Within rev-vdW-DF2, Heusler Rh$_2$CuSn (space group Fm-3m) is found to have a computed band gap of 0.0 eV.